* fluorinated (001) surface of monoclinic HfO2 with a bridging F coverage of 7.6 nm⁻², C atom (bonded to 3 C and Ru; one of 2 alike) of intact adsorbed Ru(EtCp)2, coverage 0.95 per nm²: HSE06 ΔSCF on r2SCAN+rVV10 geometries (remark: not checked against measurements; one of several forms of this termination; the surface is metastable, as it has a lower form) core-level C 1s binding-energy shift (relative to C bonded to 3 C and Ru in gaseous Ru(EtCp)2) 0.06 eV
* clean β-Si3N4(0001) surface, C atom (in CHF; bonded to H and F, and to N of the surface) of reacted CHF3 (split into CHF (on N) and 2 × F (on Si)), coverage 0.67 per nm²: PBEsol ΔSCF on r2SCAN+rVV10 geometries (remark: not checked against measurements; the surface is metastable, as it has a lower form; other products may be lower; less sure, as electrons probably drifted into a level that the hole pulls down) C 1s XPS chemical shift with respect to C bound to H and 3 F in gas-phase CHF3 -5.00 eV
* clean α-Al2O3(0001), C atom (in C5HF6O2; bonded to 3 F and C; one of 2 alike) of reacted hexafluoroacetylacetone (enol) (split into C5HF6O2 (on Al) and H (on O)), coverage 0.73 per nm²: HSE06 ΔSCF on r2SCAN+rVV10 geometries (remark: not checked against measurements; other products may be lower; less sure, as electrons probably drifted into a level that the hole pulls down) C 1s BE shift relative to the free Hhfac molecule (C bonded to 3 F and C), 2-atom average -0.88 eV
* clean (0001) surface of ruthenium, C atom (bonded to 2 H, N and C; one of 2 alike) of intact adsorbed HNEt2, coverage 0.99 per nm²: PBEsol ΔSCF on r2SCAN+rVV10 geometries (remark: not checked against measurements) core-level C 1s binding-energy shift (relative to C bonded to 2 H, N and C in gaseous HNEt2, after adding the adsorbate-free surface's work function) -0.62 eV
* bare W(110), C atom (bonded to H, O and 2 C) of intact adsorbed AlMe2(OiPr), coverage 0.88 per nm²: PBEsol ΔSCF on r2SCAN+rVV10 geometries (remark: not checked against measurements; at best metastable, as a reacted form is lower) core-level C 1s binding-energy shift (relative to C bonded to H, O and 2 C in gaseous AlMe2(OiPr), after adding the adsorbate-free surface's work function) -0.77 eV
* silanol-terminated SiO2 (α-cristobalite, (101) face) with 4.9 single ≡Si–OH sites per nm², C atom (in C6H16NSi; bonded to 3 H and Si; one of 2 alike) of the adsorbed product of the step O-H* + SiMe3(NEt2) → O-SiMe2(NEt2)* + CH4, coverage 0.61 per nm²: r2SCAN ΔSCF on r2SCAN+rVV10 geometries (remark: not checked against measurements; the product may have lower forms) core-level C 1s binding-energy shift (relative to C bonded to 3 H and Si in gaseous SiMe3(NEt2)) 0.36 eV
* clean (111) surface of iridium, C atom (in C6H18HfN3; bonded to 3 H and N; C-N 1.45 Å) of the adsorbed product of the step Hf(NMe2)4 → Hf(NMe2)3* + NMe2*, coverage 0.98 per nm²: RPBE ΔSCF on r2SCAN+rVV10 geometries (remark: not checked against measurements; the product may have lower forms; the hole is probably overscreened in this small cell) core-level C 1s binding-energy shift (relative to C bonded to 3 H and N in gaseous Hf(NMe2)4, a mean over 8 such atoms, after adding the adsorbate-free surface's work function) 0.15 eV
* SiO2/4H-SiC (polar faces), C atom (bonded to 3 Si at 1.77 to 1.79 Å; 2.4 Å from the defect's centre; 1.0 Å into the 4H-SiC from the interface at the Si face (0001) of 4H-SiC) at a Si vacancy with added 2 H (charge -2; 3.4 Å into the 4H-SiC from the interface at the Si face (0001) of 4H-SiC) in a stack: HSE06 ΔSCF (remark: atoms' shifts narrowly missed their lab check; one small model of the interface) C 1s core-level shift relative to the same atom in the defect-free structure -2.75 eV
* clean (111) surface of copper, C atom (bonded to 2 H, C and Ru) of intact adsorbed RuCpEt(CO)2, coverage 1.14 per nm²: PBEsol ΔSCF on r2SCAN+rVV10 geometries (remark: not checked against measurements) core-level C 1s binding-energy shift (relative to C bonded to 2 H, C and Ru in gaseous RuCpEt(CO)2, after adding the adsorbate-free surface's work function) -0.48 eV
* bare NiSi(010), in the setting Pnma, whose b is the shortest axis, C atom (in C6H7; bonded to 3 C, and to Ni of the surface) of reacted Pt(MeCp)Me3 (split into C2H6Pt (on Ni and Si), C6H7 (on Ni and Si) and CH3 (on Si)), coverage 0.89 per nm²: RPBE ΔSCF on r2SCAN+rVV10 geometries (remark: not checked against measurements; the thin slab distorts; the surface is metastable, as it has a lower form; other products may be lower) core-level C 1s binding-energy shift (relative to C bonded to 3 C and Pt in gaseous Pt(MeCp)Me3, after adding the adsorbate-free surface's work function) -1.39 eV
* bare Cu2O(111), C atom (bonded to H and 2 C) of intact adsorbed acetylacetone (enol), coverage 0.81 per nm²: r2SCAN ΔSCF on r2SCAN+rVV10 geometries (remark: not checked against measurements; another termination may be more stable; the surface is metastable, as it has a lower form; includes a rearrangement of the slab; less sure, as electrons probably drifted into a level that the hole pulls down) C 1s XPS chemical shift vs. C bonded to H and 2 C in the free acetylacetone (Hacac) molecule 0.02 eV, final-state (screening) part of the C 1s shift (relative to C bonded to H and 2 C in gaseous Hacac) -1.42 eV
* distorted cubic TaN(100) without adsorbates, C atom (bonded to 2 H, N and C; one of 4 alike) of intact adsorbed SiH2(NEt2)2, coverage 0.65 per nm²: RPBE ΔSCF on r2SCAN+rVV10 geometries (remark: not checked against measurements; the thin slab distorts; the surface is metastable, as it has a lower form; the slab is probably too thin, so it may be 0.4 eV off; the hole is probably overscreened in this small cell) core-level C 1s binding-energy shift (relative to C bonded to 2 H, N and C in gaseous SiH2(NEt2)2, after adding the adsorbate-free surface's work function) -1.15 eV
* clean (100) surface of TiN, C atom (in C4H12HfN2; bonded to 3 H and N; C-N 1.44 Å) of the adsorbed product of the step Hf(NMe2)3* → Hf(NMe2)2* + NMe2* (earlier: Hf(NMe2)4 dissociates at its bond to NMe2), coverage 0.86 per nm²: PBEsol ΔSCF on r2SCAN+rVV10 geometries (remark: not checked against measurements; the program warned about the relaxation's electronic state; the product may have lower forms; the hole is probably overscreened in this small cell) core-level C 1s binding-energy shift (relative to C bonded to 3 H and N in gaseous Hf(NMe2)4, a mean over 8 such atoms, after adding the adsorbate-free surface's work function) -1.74 eV
* bare Mo(110), C atom (bonded to 3 H and N; one of 6 alike) of intact adsorbed ZrCp(NMe2)3, coverage 0.89 per nm²: r2SCAN ΔSCF on r2SCAN+rVV10 geometries (remark: not checked against measurements) C 1s binding energy plus the adsorbate-free surface's work function, minus the 1s binding energy of C bonded to 3 H and N in gas-phase ZrCp(NMe2)3 -0.50 eV
* bare (100)-oriented germanium surface with asymmetric dimers in a primitive (2×2) pattern, C atom (in C6H18HfN3; bonded to 3 H and N; C-N 1.45 Å; one of 2 alike) of the adsorbed product of the step Hf(NMe2)3* → Hf(NMe2)2* + NMe2* (earlier: Hf(NMe2)4 dissociates at its bond to NMe2), coverage 0.78 per nm²: PBEsol ΔSCF on r2SCAN+rVV10 geometries (remark: not checked against measurements; the product may have lower forms) core-level C 1s binding-energy shift relative to C bonded to 3 H and N in gaseous Hf(NMe2)4, a mean over 8 such atoms -0.50 eV
* Si(100)-(2×1) slab with one OH at the same end of every dimer in a row and one H at the opposite end, C atom (bonded to 3 H and B; one of 3 alike) of intact adsorbed BMe3, coverage 0.85 per nm²: r2SCAN ΔSCF on r2SCAN+rVV10 geometries (remark: not checked against measurements; the surface is metastable, as it has a lower form) core-level C 1s binding-energy shift (relative to C bonded to 3 H and B in gaseous BMe3) -2.34 eV, initial-state part of the C 1s shift (relative to C bonded to 3 H and B in gaseous BMe3) -0.64 eV, final-state (screening) part of the C 1s shift (relative to C bonded to 3 H and B in gaseous BMe3) -1.70 eV